First-principles data

TeSe2 (C2); HSE06+D3(BJ); average volume per atom: 27 A^3/atom
VPtSe3Te (Cm), +3% biaxial strain in the (100) plane; rev-vdW-DF2; largest atomic spin magnetic moment: 1.141 μ_B; strain energy: 10.96 meV atom⁻¹; average in-plane stress (tensile positive): 2.852 GPa
intermetallic EuGaPb (P63/mmc); SevenNet-0 (machine-learned potential); formation energy per atom: -0.4 eV/atom
MgInF5 (Immm); SevenNet-l3i5 (machine-learned potential); formation energy per atom: -2.9 eV/atom